When Ru<sub>5</sub>Ir in P-6m2 is calculated with DFT-PBE (remark: doubtful: it includes the strain energy of another functional's geometry), the formation enthalpy is 0.00 eV/atom.

We ran DFT (LDA) on Ga<sub>3</sub>Ge in Pm-3m (remark: doubtful: it includes the strain energy of another functional's geometry) and found that its formation enthalpy is 0.16 eV/atom.

We ran DFT-PBE on V4N in Pm-3m (remark: doubtful: it includes the strain energy of another functional's geometry) and found that its formation enthalpy is -0.49 eV/atom.

When TaTiSe<sub>2</sub>Te<sub>2</sub> in P3m1 is calculated with rev-vdW-DF2, the formation enthalpy is -0.69 eV/atom.

When B<sub>2</sub>NSb in P-6m2 is calculated with DFT (LDA) (remark: doubtful: it includes the strain energy of another functional's geometry), the formation enthalpy is 1.57 eV/atom.

When TiSSe in R3m is calculated with optB88-vdW (remark: doubtful: it includes the strain energy of another functional's geometry), the formation enthalpy is -1.21 eV/atom.

We ran DFT (LDA) on rhombohedral perovskite LaAlO<sub>3</sub> and found that its formation enthalpy is -3.73 eV/atom. When it is measured, the formation enthalpy is -1801.6 kJ/mol (perovskite, 298 K).

When Ga<sub>2</sub>AlN<sub>3</sub> in P3m1 (P3m1 order with 17% unlike pairs) is calculated with PW91 (remark: doubtful: it includes the strain energy of another functional's geometry), the formation enthalpy is -0.71 eV/atom.

We ran SevenNet-0 (machine-learned potential) on CuAgInGaO<sub>4</sub> in P3m1 and found that its formation enthalpy is -1.18 eV/atom.

When GeSi<sub>2</sub>N<sub>4</sub> in I-42d is calculated with DFT-PBEsol (remark: doubtful: it includes the strain energy of another functional's geometry), the formation enthalpy is -0.76 eV/atom.

We ran DFT-PBE on Al<sub>3</sub>N<sub>2</sub>As in P3m1 and found that its formation enthalpy is -0.70 eV/atom.

We ran rev-vdW-DF2 on AlPO<sub>4</sub> in I-42m and found that its formation enthalpy is -2.46 eV/atom. As measured, AlPO4 (α, berlinite) has a formation enthalpy of -1733.8 kJ/mol (298.15 K).

When NbNiAl<sub>2</sub> in I-4m2 is calculated with DFT-PBE, the formation enthalpy is -0.27 eV/atom.

When ordered PtSe<sub>1.75</sub>Te<sub>0.25</sub> in Cm is calculated with DFT-PBEsol, the formation enthalpy is -0.40 eV/atom.

When FeSiO<sub>3</sub> in C2/c (spins ferromagnetic) is calculated with revTPSS (remark: doubtful: it includes the strain energy of another functional's geometry), the formation enthalpy is -2.03 eV/atom. In experiments on FeSiO3 (phase not stated), the formation enthalpy is -285.89 kcal/mol, or -2.4795 eV/atom (298 K).

When ordered In<sub>0.125</sub>Ga<sub>0.875</sub>Se<sub>0.875</sub>S<sub>0.125</sub> in P3m1 is calculated with r2SCAN+D3(BJ), the formation enthalpy is -0.68 eV/atom.